Computed values

compound & space group & system & functional & average electron effective mass [m_0] \\
\hline
YScInN3 & P3m1, #156 & - & PBE & 0.51 \\
BaSrIn2O5 & Cc & +1.5% uniaxial strain along [100] & PBEsol+D3 & 0.25 \\